[ωB97X-D3(BJ)] the reactant complex of the gas-phase insertion MoO2Br2 + SiF2 → MoO2(SiBrF2)Br, singlet: entropy at 298 K and 1 bar relative to the separated reactants = -162.3 J/(mol K), Mo-F distance (additional bond between the two reactants) = 2.50 Å, Mo-F Mayer bond order (additional bond between the two reactants) = 0.18, O-Si distance (additional bond between the two reactants) = 2.08 Å, O-Si Mayer bond order (additional bond between the two reactants) = 0.41, total Hirshfeld charge on the first reactant's atoms = 0.14 e